DFT results

PBEsol gives a random distribution of Ge on the Mo sublattice of Mo (molybdenum) in #229 (12.0 per 100 lattice sites) a typical distance from Ge to the nearest Ge of 3.05 Å, a typical distance from Ge to the nearest Mo of 2.67 Å and a typical distance from Mo to the nearest Mo of 2.66 Å.